Computed values

According to DFT (PBEsol), Rb2SiSe3 (space group #2) has a bulk modulus of 14 GPa.
According to r2SCAN-L, CsRbCd2Bi2 (space group #99) (using the CsRbMg2Bi2 cell parameters) has a D(E) averaged from about 0.2 eV below to about 0.2 eV above EF of 0.088 states/eV per atom.
At the DFT (PBEsol) level, HgBe3S2Se2 (space group #25) (under biaxial strain of -1.6% in the (001) plane) shows a lowest optical-branch frequency at the BZ center (negative for an imaginary mode) of 28.23 1/cm, a mean electronic dielectric constant ε∞ of 7.131 and a static refractive index n(0) averaged over directions of 2.670.
According to DFT (r2SCAN), spinel Sc2MgSe4 (space group Fd-3m) (remark: without LO-TO splitting) has a top zone-centre optical mode of 299 1/cm.
At the DFT (r2SCAN) level, La2AsSe (space group P4/mmm) (remark: without LO-TO splitting) shows a top zone-centre optical mode of 174 1/cm.
At the hybrid DFT (HSE06) level, Si5C (space group #8) shows a D(E) averaged from about 0.4 eV below to about 0.4 eV above EF of 0.039 states/eV per atom.
At the optB86b-vdW level, Ta3Mo3Pt2 (space group #155) shows a D(E) averaged from about 0.4 eV below to about 0.4 eV above EF of 1.018 states/eV per atom.
At the PET-OMat-S (machine-learned potential) level, CaPdGa2Si (space group #107) shows a volume of 19.1 A^3/atom.
At the DFT (PBEsol) level, HfGeTe (space group #129) shows a formation energy per atom of -0.74 eV/atom.
At the hybrid DFT (HSE06) level, GdGaO3 (space group #167) (using the GdAlO3 cell parameters) shows a theoretical band gap of 6.75 eV.
At the PBEsol+U+D3(BJ)-ATM level, antiferrodistortive SrTiO3 shows a mean electronic dielectric constant ε∞ of 5.696, a static refractive index n(0) averaged over directions of 2.387 and a double refraction (ne − no) of 0.006. In experiments on SrTiO3 (Pm-3m), the electronic permittivity is 6.1 (from refractive index squared) and the refractive index is 2.49 (average index, visible). In experiments on SrTiO3 (phase not stated), the size of the birefringence is 0.001 (single crystal, 99% 18O-substituted, ferroelectric, approximate low-temperature maximum, zero field, rotating analyzer).
According to DFT-LDA, Tl3SeCl (space group C2/m) (on the lattice of Tl3SCl) (remark: doubtful: the gap is so narrow that the bands may be crossed or inverted) has a theoretical min. direct gap of 0.840 eV.